KPaTiO5 (C2/c) by r2SCAN → electron effective mass at 7° from the c axis 47 m0
Ti2VO4 (Fdd2) by r2SCAN+U → electron mass parallel to the c-axis 1.1 m0, a-axis electron effective mass 2.9 m0, electron effective mass along [010] 4.4 m0